{"formula": "low-density non-crystalline InGaZnO4 (mass density 5.24 g/cm³)", "case": "O atom (bonded to 1 In, 1 Ga and 1 Zn; 2.85 Å from the defect) at an O vacancy holding one H (charge +1; as H on metal; the missing O was bonded to 1 In, 1 Ga and 1 Zn; nearest metals Ga at 1.6 Å, Zn at 2.1 Å, In at 2.5 Å, Zn at 3.0 Å and In at 3.6 Å)", "xc": "HSE06 on r²SCAN geometries", "remark": "such values missed their lab check; a learned potential made the glass", "¹⁷O quadrupole coupling constant (C_Q) [MHz]": 5.64}